Simulation summary

With DFT-r2SCAN, we obtain for orthorhombic Zn$_4$AuAgLa$_2$ (space group No. 38) (remark: metallic, and in good metals electrons carry most of the heat) a bulk-to-shear modulus ratio of 3.15, a v$_l$ of 3.55 km s⁻¹, a transverse acoustic velocity of 1.68 km s⁻¹, a Debye-averaged speed of sound of 1.89 km s⁻¹, a θ$_D$ of 205 K and a lower limit of lattice thermal conductivity of 0.51 W/(m K). Calculations on orthorhombic GaInBa$_2$O$_5$ (space group No. 74) with DFT-r2SCAN yield a density-of-states mass of conduction electrons of 0.29 m_0, an effective density of states in the conduction band at 300 K of 3.9e+18 per cm³, an E$_{CB2}$ − E$_{CB1}$ of 1.81 eV, a hole effective mass of 0.74 m_0, an effective hole mass for density of states calculations of 1.9 m_0 and a valence-band effective DOS at 300 K of 6.8e+19 per cm³. Calculations on rhombohedral W$_3$PbRb$_2$O$_{12}$ (space group No. 166) with DFT-r2SCAN yield a d$_{NN}$(W–O) of 1.88 Å, a d$_{NN}$(Pb–O) of 2.15 Å and a d$_{NN}$(Rb–O) of 3.07 Å. Calculations on hexagonal Ga$_3$FeSc$_3$Ge$_2$ (space group No. 189) with DFT-r2SCAN yield an absolute value of the nuclear quadrupole coupling constant of germanium of 35.5 MHz and a maximum germanium nuclear quadrupole resonance (NQR) frequency of 5.91 MHz. With r²SCAN+U, we obtain for orthorhombic MgCuGeO$_4$ (space group No. 74) a largest spin magnetic moment in an atom-centered sphere of 0.71 Bohr magnetons and a min E(other magnetic orders) − min E(altermagnetic orders) of -13 meV per magnetic atom. Calculations on orthorhombic NaK$_5$O$_2$Cl$_2$ (space group No. 38) with r²SCAN+rVV10 yield an energy spacing of the two uppermost valence bands of 0.00 eV. Calculations on Sc6NiRh2 (space group Fmmm) with DFT-r2SCAN yield a ħω_p of 3.24 eV, a root-mean-square Fermi velocity of 3.31 ×10⁵ m/s, a ρ·λ of 17.8 ×10⁻¹⁶ Ω m², a lowest plasma frequency ω$_p$ of 2.73 eV, a maximum plasma frequency of 3.48 eV and a resistivity scaling figure of merit ρλ for the best axis of 16.5 ×10⁻¹⁶ Ω m². With DFT-r2SCAN, we obtain for Cu3MgCr8Se16 (space group R3m) a logarithmic derivative of the magnetic moment with respect to volume of 0.56 and a bulk modulus of 77.3 GPa.